Calculated properties

hybrid DFT (HSE06) run on alpha-Al2O3 (space group R-3c, No. 167), point defect Zn(Al), charge +1, spin 1, about C3 symmetry, nucleus: Al with 6 O at 1.84 to 1.98 Å, 1.9 Å from the atom with the most spin, mean of 3 alike (remark: the sign means little, as η is near 1) finished: ²⁷Al quadrupolar coupling constant = -2.30 MHz, electric field gradient asymmetry parameter = 0.93
r2SCAN on HSE06 geometries run on wurtzite AlN (space group P63mc), Al on N's site, charge +3, spin 1/2, about C1 symmetry, nucleus: Al with 3 N at 1.79 to 1.94 Å and 1 Al at 2.31 Å, 2.31 Å from the atom with the most spin (remark: this charge is never the stable one) finished: ²⁷Al quadrupolar coupling constant = -18.1 MHz, net unpaired spin inside the atomic Voronoi polyhedron = 0.186 electrons